First-principles data

We ran DFT (PBE) on orthorhombic Hf1 Nb2 Si4 Ta1 in No. 47 (external pressure of 10 GPa) and found that its volume is 15.3 Å³ per atom.
When cubic Hf1 O6 Pb2 Sr1 in No. 225 is calculated with SevenNet-l3i5 (machine-learned potential), the lowest optical phonon at the zone centre (negative if imaginary) is -213.6 cm⁻¹.
When monoclinic hafnium titanate in No. 7 ((001) biaxial strain, ε = +0.5%) is calculated with DFT (PBE), the mean electron effective mass is 2.19 electron masses.
When Ba2Hf2Se3Te3 in P-6m2 is calculated with DFT (r2SCAN), the density of states within about 0.2 eV of the Fermi level is 0.177 states/eV per atom.
We ran DFT (PBE) on hexagonal Co1 Zn1 in No. 187 ((0001) biaxial strain, ε = +1.5%) and found that its net magnetic moment is 0.67 μB per atom.
We ran DFT (PBEsol) on orthorhombic Cl3 Co1 Na1 in No. 63 ((001) biaxial strain, ε_∥ = +1.6%, ε_⊥ = 0) and found that its mean distance to the nearest neighbour is 2.495 Å, its shortest distance from Na to its first shell of neighbours is 2.821 Å and its longest distance from Na to its first shell of neighbours is 3.086 Å.
We ran PBEsol+D3(BJ) on α-SnO in P4/nmm (+1.5% biaxial strain in the (001) plane) and found that its density of states within about 0.2 eV of the Fermi level is 0.058 states/eV per atom, its energy relative to the unstrained cell is 3.466 meV/atom and its mean in-plane stress, positive in tension is 2.511 GPa.
We ran DFT (PBEsol) on rhombohedral Ge1 Mg1 O6 Sn1 Zn1 in No. 146 and found that its calculated smallest direct gap is 2.493 eV.